Simulation summary

According to GGA-PBEsol, La₂OTe₂ (Ibam) (remark: without LO-TO splitting) has a highest zone-center phonon frequency of 391 cm-1. According to r²SCAN, TaTlCs₂Se₄ (I4̄2m) has a mean electron effective mass of 1.01 m_e. At the LDA level, ZnHgCd₂S₄ (P4̄m2) shows a mean electron effective mass of 0.08 m_e. According to GGA-PBEsol, Fe₂CaSiP (I4mm) has an elastic constant C33 of 162.2 GPa, an elastic constant C44 of 93.44 GPa, a Poisson's ratio (Hill average) of 0.205, a longitudinal speed of sound in a polycrystal of 6.977 km/s, a transverse speed of sound in a polycrystal of 4.249 km/s and an elastic Debye temperature of 576.8 K. According to LDA, Zn₂Cu₄SiGeSe₅S₃ (P1) (remark: doubtful: it includes the strain energy of another functional's geometry) has an energy of mixing from Cu4Zn2Si2Se5S3 and Cu4Zn2Ge2Se5S3 in the P1 structure of -0.488 meV/atom. At the AM05 level, Pb₂TlCsCl₆ (R3) shows a volume of 34.9 Å³/atom. At the MACE-MPA-0 (machine-learned potential) level, CoMn₂Ge (F4̄3m) (sheared by +3% between the [110] and [001] axes) shows an energy relative to the unstrained cell of 4.708 meV/atom and a shear stress of 4.232 GPa. According to PET-MAD-S 1.6 (machine-learned potential), Cu₂GeTe₃ (Imm2) (under biaxial strain of +2% in the (010) plane) has a lowest optical phonon at the zone centre (negative if imaginary) of 51.08 cm⁻¹. According to GGA-PBEsol, SrLaPd2Sb2 (P-3m1) (remark: without LO-TO splitting) has a highest zone-center phonon frequency of 199 cm-1. At the SOGGA level, Lu2InS (R-3m) shows a density of states within about 0.2 eV of the Fermi level of 0.385 states/eV per atom and a mean Fermi velocity of 5.768 10⁵ m/s. According to MS-B86bl, AlBN₂ (Cm) (under biaxial strain of +0.75% in the (001) plane) has a computed band gap of 3.30 eV. At the PET-MAD-S 1.6 (machine-learned potential) level, BiCu₂LiS₄ (I4̄2m) shows a formation energy of -0.50 eV/atom. According to r²SCAN, L12 NiAu₃ (Pm3̄m) has a density of 17.08 g/cm³, a mean distance to the nearest neighbour of 2.816 Å, a lattice constant a of 3.983 Å and a mean distance from the Ni site to its 12 nearest neighbours of 2.816 Å. At the AM05 level, In₄SSe (C2/m) shows a density of states within about 0.2 eV of the Fermi level of 0.297 states/eV per atom. At the HSE06 level, AuHgPd₂Sc₂ (Amm2) shows a computed band gap of 0.00 eV. According to r²SCAN, AlIn₂Sc₂N₅ (R3̄m) has a mean electron effective mass of 0.49 m_e. According to PET-MAD-S 1.6 (machine-learned potential), CdMg₂O₃ (P3̄m1) (under biaxial strain of +1.6% in the (101̄0) plane) has a volume of 10.8 Å³/atom. At the PET-OMAD-S (machine-learned potential) level, pyroxene-type GaBiO₃ (under biaxial strain of -0.75% in the (010) plane) shows a volume of 13.7 Å³/atom. Experimentally, Ga0.5In0.5As (alloy, F-43m) has a band gap of 0.75 eV. According to HSE06, InGaAs2 (Cm) has a computed band gap of 0.80 eV. According to mBEEF, W₃Nb (Fm3̄m) has a density of states within about 0.2 eV of the Fermi level of 0.403 states/eV per atom and a mean Fermi velocity of 8.401 10⁵ m/s. At the GGA-PBEsol level, Ti3HfAl2C2 (P3m1) shows a lowest optical phonon at the zone centre (negative if imaginary) of 80.52 cm⁻¹. At the GGA-PBEsol level, NaAg2BiBrCl5 (P1) shows a mean electronic relative permittivity of 4.278 and a long-wavelength refractive index (mean over directions) of 2.068. According to GGA-PBEsol, Zn₂NiCo (P4/mmm) has a lowest optical phonon at the zone centre (negative if imaginary) of 83.14 cm⁻¹, a resistivity from phonons at 300 K (in the basal plane) of 4.994 μΩ cm, a resistivity from phonons at 300 K (along c) of 7.230 μΩ cm, an electron-phonon coupling constant λ of 0.077 and an electrons' mean free path at 300 K of 24.11 nm. At the r²SCAN level, Cd₅SnS₂Te₄ (Cm) (cell parameters taken from SnGe₅S₂Te₄) (remark: without LO-TO splitting) shows a highest zone-center phonon frequency of 222 cm-1. According to GGA-PBEsol, ZnCdMgTe₃ (Imm2) has a bulk modulus of 42 GPa. At the r²SCAN level, Pt₂SrBaGe₆ (Amm2) shows a volume of 21.1 Å³/atom. At the r2SCAN+D3(BJ)-ATM level, Ag₂Sr₂Se₃ (C2/m) shows a mean electron effective mass of 0.18 m_e. According to PBEsol+DMFT, Cu₂NiPt (Pmm2) has a largest lasting moment of a d shell in the paramagnet of 0.348 μB, a largest instantaneous moment of a d shell of 1.024 μB and a mass enhancement of the quasiparticles of 1.709. At the r2SCAN+SOC level, TiIrGa5 (P4/mmm) shows a formation energy of -0.40 eV/atom. At the PET-OMat-S+D3(BJ) (machine-learned potential) level, Bi₂SrBa₂ (P3̄m1) shows a lowest optical phonon at the zone centre (negative if imaginary) of 46.28 cm⁻¹, a mean lattice thermal conductivity at 300 K of 0.850 W/(m K), a lattice thermal conductivity across the c axis at 300 K of 0.797 W/(m K), a lattice thermal conductivity along the c axis at 300 K of 0.957 W/(m K) and a mean lattice thermal conductivity at 300 K with a single isotope of each element of 0.850 W/(m K). At the SCAN level, PbRhHfLi (F4̄3m) shows a computed band gap of 1.44 eV. According to BEEF-vdW, GaInTeS₂ (Cmc2₁) has a hole mass (harmonic mean over directions) of 0.755 m_e and an energy of mixing from InGaTe3 and InGaS3 in the Cmc21 structure of 4.063 meV/atom.